DFT results

LaZnPO in P4/nmm
functional: r2SCAN
theoretical density: 5.75 g/cm³
signed distance to the hull of all other phases (positive above): -111 meV/atom
cohesive energy Ec: 5.00 eV atom⁻¹